- an extra Mo atom in amorphous Si2N2O, charge +2, Fermi level at mid-gap, mean over cells' lowest sites: r2SCAN+rVV10 on r2SCAN geometries (remark: not checked against measurements; a learned potential made the glass; the guest binds to a flaw of the glass in some cells) solution energy (against bulk Mo) 4.12 eV, solution energy (against a free Mo atom) -1.86 eV
- cubic TiN (space group #225), iodine trapped by the nitrogen vacancy, I next to 6 Ti and 12 N, including the vacancy's formation, I taken from HI with release of H2, removed N referred to the pure element: r²SCAN (remark: not checked against measurements; the small cell strains the trapped impurity, raising its energy) solution energy (without zero-point energy) 11.61 eV, solution energy (with zero-point energy) 11.65 eV
- Si28B6P4O75 model of BPSG with three B and two P for every 14 Si, one HCl molecule, at one cell's lowest site, centred 3.12 Å from the nearest atom of the undisturbed glass, closest contact H to O 1.72 Å: r2SCAN+rVV10 (remark: not checked against measurements; the glass is a bond-switching model; for the intact gas, which may also react with the glass) solution energy (from the free gas, negative if bound) -0.59 eV, zero-point correction to the solution energy 0.06 eV
- tetragonal TiAl (space group #123), fluorine trapped by the aluminum vacancy, F next to 4 Ti, including the vacancy's formation, F taken from F2 gas, removed Al referred to the pure element: r2SCAN+rVV10 on rescaled r2SCAN geometries (remark: not checked against measurements; run without spin, though r2SCAN would give the crystal moments) solution energy (without zero-point energy) -1.05 eV, solution energy (with zero-point energy from r2SCAN) -1.03 eV
- Rh (space group Fm-3m), Ar trapped at a vacancy, Ar next to 12 Rh, including the vacancy's formation, Ar taken from Ar gas: r2SCAN+rVV10 on rescaled r2SCAN geometries (remark: not checked against measurements) solution energy (without zero-point energy) 7.06 eV, solution energy (with zero-point energy from r2SCAN) 7.09 eV
- hexagonal TaN (space group #187), tungsten at an interstitial site: r²SCAN (remark: not checked against measurements) solution energy (against bulk W) 14.63 eV
- excess Ru atom in non-crystalline HfO2, charge -1, Fermi level at mid-gap, mean over cells' lowest sites: r2SCAN+rVV10 on r2SCAN geometries (remark: not checked against measurements; a learned potential made the glass; the glass settled further in some cells) solution energy (against bulk Ru) 4.31 eV, solution energy (against a free Ru atom) -2.36 eV
- single Cu interstitial in silicon-rich amorphous SiN:H with 13% H content, charge +1, Fermi level at mid-gap, mean over cells' lowest sites: r²SCAN (remark: not checked against measurements; the glass is a bond-switching model) solution energy (against bulk Cu) 1.68 eV, solution energy (against a free Cu atom) -2.22 eV
- additional La atom in phosphosilicate glass (PSG) containing one P atom for every eight Si atoms, charge +3, Fermi level at mid-gap, mean over cells' lowest sites: r²SCAN (remark: not checked against measurements; the glass is a bond-switching model) solution energy (against bulk La) -1.26 eV, solution energy (against a free La atom) -5.19 eV
- cubic Ni3Si (space group #221), fluorine at an interstitial site, most stable site, F next to 1 Si and 3 Ni, F taken from F2 gas: r2SCAN+rVV10 on rescaled r2SCAN geometries (remark: not checked against measurements) solution energy (without zero-point energy) 1.71 eV, solution energy (with zero-point energy from r2SCAN) 1.75 eV
- cubic OsAl (space group #221), boron trapped by the osmium vacancy, B next to 7 Os and 1 Al, one Al atom moved from its own site to a site of Os, including the vacancy's formation, B taken from α-rhombohedral B, removed Os referred to the pure element: RPBE on rescaled r2SCAN geometries (remark: not checked against measurements) solution energy (without zero-point energy) 1.76 eV
- amorphous fluorinated silicon oxide (SiOF) with 7 at.% fluorine (simulation cell Si36F8O68), one He atom, at one cell's lowest site, centred 3.01 Å from the nearest atom of the undisturbed glass, closest contact He to F 3.01 Å: r2SCAN+rVV10 (remark: not checked against measurements; the glass is a bond-switching model) solution energy (from the free gas, negative if bound) -0.04 eV, zero-point correction to the solution energy 0.01 eV
- NiAl (space group Pm-3m), N trapped at a vacancy of Al, N next to 2 Ni and 3 Al, one Ni atom moved from its own site to a site of Al, including the vacancy's formation, N taken from N2 gas, removed Al referred to the pure element: r²SCAN (remark: not checked against measurements) solution energy (without zero-point energy) 2.65 eV, solution energy (with zero-point energy) 2.67 eV
- additional aluminum atom in an amorphous SiOCN matrix containing 11% hydrogen, charge 0, mean over cells' lowest sites: DD-PBE0 on r2SCAN geometries (remark: not checked against measurements; the glass is a bond-switching model) solution energy (against a free Al atom) -2.44 eV
- normal-density amorphous SiO2 prepared by bond switching with a single Mg interstitial, charge +1, Fermi level at mid-gap, mean over cells' lowest sites: HSE06 on r2SCAN geometries (remark: not checked against measurements; the glass is a bond-switching model) solution energy (against a free Mg atom) -0.97 eV
- orthorhombic MoN (space group #62), silver at an interstitial site: PBEsol on r2SCAN geometries (remark: not checked against measurements; the perfect host can distort, which makes this less sure; it pushes an atom of N off its site) solution energy (against bulk Ag) 9.41 eV